Simulation summary

crystal & system & functional & remark & intensity-weighted band centre (harmonic) [cm⁻¹] & harmonic band position after H → D exchange [cm⁻¹] \\
\hline
OH-terminated α-cristobalite SiO2(101) with 4.9 single Si-OH groups per nm² & band of the Hf-O stretch of O bonded to C and Hf (mixed with the O-C stretch of CH3 bonded to O; 2 modes per cell) at the reacting site before the step O-Hf(OMe)3* → O-HfH(OMe)2* + H2C=O (earlier: Hf(OMe)4 monomer binds at O-H and loses OMe as MeOH), 1.6 nm² cell & r2SCAN+rVV10 & such values missed their lab check in r2SCAN+rVV10; less sure, as it couples to atoms that were held & 489 & 467 \\